Simulation summary

At the r2SCAN level, interstitial molecular N$_2$ in amorphous In$_2$O$_3$ (charge 0, as an N2 molecule, with N bonded to no metal, and N bonded to In at 2.53 Å, In at 2.64 Å) (remark: a learned potential made the glass) shows a N–N bond length of 1.102 Å, a highest harmonic frequency from a partial Hessian of the defect atoms only of 2294 1/cm and a mean QTAIM charge of those N atoms of -0.07 e.